Simulation summary

Compound, System, Functional, Interlayer binding energy E_b of the two sheets [J/m²]
zirconium(IV) sulfide, "atomically thin sheet, two layers, parallel, S over a deeper S", PET-MAD-S 1.6+D3(BJ) (machine-learned potential), 0.337